Compound & System & Method & Remark & Peak retarding force on the leaving fragment [eV/Å] & Fragment rise at F_max [Å] \\
\hline
α-quartz SiO2(0001) with 9.7 nm⁻² of geminal silanols and 4.2 nm⁻² of added HCl & recoil ejection of Cl from the surface, kick along the outward normal to the Cl atom, which has no covalent bonds to the surface and lies 1.03 Å below the highest atom, 1.44 nm² cell at 0 K, one trajectory after a recoil of 2.07 eV, the departing fragment being the kicked atoms with any ligands that hung on them, less any that have broken away & r2SCAN molecular dynamics & may be off, as the trajectory didn't conserve energy well & 1.64 & 5.59 \\
O-modified Ge(100) (18.8 O atoms/nm² added to the clean p(2×2) buckled-dimer surface) & recoil ejection of GeO from the surface, kick along the outward normal to the group GeO as a whole with ligands that it shared with its neighbours, which has 3 Ge-O and 1 O-Ge bonds to the surface and whose Ge lies 1.11 Å below the highest atom, 1.28 nm² cell at 0 K, one trajectory after a recoil of 18.21 eV, the departing fragment being the kicked atoms with any ligands that hung on them, less any that have broken away & r2SCAN molecular dynamics & - & 6.49 & 1.28 \\